Simulation summary

ligand-exchange channel of the gas-phase MoCl4 + SiH3N(CH3)2 reaction leading to Mo(N(CH3)2)Cl3 + SiH3Cl; PBE0-D3(BJ)//ωB97X-D3(BJ) (remark: not checked against measurements); enthalpy of reaction at 298 K -31.5 kJ mol⁻¹
gas-phase reaction Mo((CH3)3CN)2(N(CH3)2)2 → Mo((CH3)3CN)2(CH3NCH2) + HN(CH3)2; RPBE//PBE0-D3(BJ) (remark: not checked against measurements); reaction enthalpy at 298 K 167.4 kJ mol⁻¹
gas-phase addition of Si2H6 to OsO4 to form OsO2(SiH3O)2; PBE0-D3(BJ)//ωB97X-D3(BJ) (remark: not checked against measurements); enthalpy of reaction at 298 K -252.0 kJ mol⁻¹
gas-phase reaction HF + cyclo[OSiH2OSiH2OSiH2] → HOSiH2OSiH2OSiH2F, second reactant: a molecular model of a siloxane ring of three Si; surface modeled: silica; ωB97M-V//ωB97X-D3(BJ) (remark: not checked against measurements); enthalpy of reaction at 298 K -56.9 kJ mol⁻¹; Gibbs free energy of the products relative to the reactants at 100 °C and 1 bar -19.7 kJ mol⁻¹; Gibbs free energy of the products relative to the reactants at 200 °C and 1 bar -9.0 kJ mol⁻¹; Gibbs free energy of the products relative to the reactants at 300 °C and 1 bar 1.6 kJ mol⁻¹; Gibbs free energy of the products relative to the reactants at 400 °C and 1 bar 12.2 kJ mol⁻¹
gas-phase reaction Ru(EtCp)(dmpd) + Si(OH)(NH2)3 → Ru(OSi(NH2)3)(EtCp) + Hdmpd, second reactant: a molecular model of a silanol on nitride; surface modeled: silicon nitride; Hdmpd: 2,4-dimethyl-1,3-pentadiene, dmpd: 2,4-dimethylpentadienyl; PBE0-D3(BJ)//ωB97X-D3(BJ) (remark: not checked against measurements; the new group bends back onto the metal, which a surface may not allow); enthalpy of reaction at 298 K 122.0 kJ mol⁻¹
silyl-transfer reaction PtCl2(CO)2 + SiH4 → Pt(SiH3)Cl(CO)2 + HCl in the gas phase; PBE0-D3(BJ)//ωB97X-D3(BJ) (remark: not checked against measurements); enthalpy of reaction at 298 K -23.6 kJ mol⁻¹
gas-phase reaction MoOBr4 + H2 → Mo(O)HBr3 + HBr; ωB97M-V//PBE0-D3(BJ) (remark: not checked against measurements); reaction enthalpy at 298 K 24.5 kJ mol⁻¹; Gibbs free energy change of the reaction at 298 K and 1 bar 12 kJ mol⁻¹; Gibbs free energy change of the reaction at 500 K and 1 bar 4 kJ mol⁻¹; Gibbs free energy change of the reaction at 700 K and 1 bar -3 kJ mol⁻¹
silyl-transfer reaction TiI4 + Si2Cl6 → Ti(SiCl3)I3 + SiCl3I in the gas phase; ωB97M-V//ωB97X-D3(BJ) (remark: not checked against measurements); enthalpy of reaction at 298 K 59.2 kJ mol⁻¹; Gibbs free energy of the products relative to the reactants at 100 °C and 1 bar 53.9 kJ mol⁻¹; Gibbs free energy of the products relative to the reactants at 200 °C and 1 bar 52.3 kJ mol⁻¹; Gibbs free energy of the products relative to the reactants at 300 °C and 1 bar 50.6 kJ mol⁻¹; Gibbs free energy of the products relative to the reactants at 400 °C and 1 bar 48.9 kJ mol⁻¹
the gas-phase reaction Sn(NEt2)2 → SnH(NEt2) + EtN=CHMe; r2SCAN-D4//PBE0-D3(BJ) (remark: not checked against measurements); reaction enthalpy at 298 K 104.6 kJ mol⁻¹
oxidative addition Pt(CH3)2(g) + SiH2Cl2(g) → PtH(SiHCl2)(CH3)2(g); r2SCAN-D4//ωB97X-D3(BJ) (remark: the same calculation in ωB97M-V missed its lab check on transition metals' reaction enthalpies; a species has a lower, rearranged form; the bond is only partly broken in the product); enthalpy of reaction at 298 K -116.7 kJ mol⁻¹
gas-phase reaction HfCp(NMe2)3 + NH3 → HfCp(NH2)(NMe2)2 + HNMe2; ωB97M(2)//PBE0-D3(BJ) (remark: not checked against measurements); reaction enthalpy at 298 K 2.4 kJ mol⁻¹
gas-phase reaction ZrCp(OtBu)3 → ZrCp(OH)(OtBu)2 + Me2C=CH2; ωB97M-V//PBE0-D3(BJ) (remark: not checked against measurements); reaction enthalpy at 298 K 75.9 kJ mol⁻¹; Gibbs free energy change of the reaction at 298 K and 1 bar 20 kJ mol⁻¹; Gibbs free energy change of the reaction at 500 K and 1 bar -22 kJ mol⁻¹; Gibbs free energy change of the reaction at 700 K and 1 bar -63 kJ mol⁻¹
homogeneous gas-phase protolytic reaction between GeH4 and HCl producing GeH3Cl and H2; CCSD(T)//ωB97X-D3(BJ); enthalpy of reaction at 298 K -50.7 kJ mol⁻¹
gas-phase reaction Ta(CH3O)5 → Ta(CH3O)3(HCHO) + CH3OH; CCSD(T)//PBE0-D3(BJ) (remark: not checked against measurements); reaction enthalpy at 298 K 188.4 kJ mol⁻¹
gas-phase reaction SbH2(iBu) → SbH + isobutane; PBE0-D3(BJ) (remark: not checked against measurements); reaction enthalpy at 298 K 66.0 kJ mol⁻¹; ΔS(298 K, 1 bar) for the reaction 129 J/(mol K)
the gas-phase silylation Al(CH3CH(CH3)O)(CH3)2 + SiH4 → Al(SiH3)(CH3)2 + CH3CH(CH3)OH; CCSD(T)//ωB97X-D3(BJ) (remark: not checked against measurements); enthalpy of reaction at 298 K 146.3 kJ mol⁻¹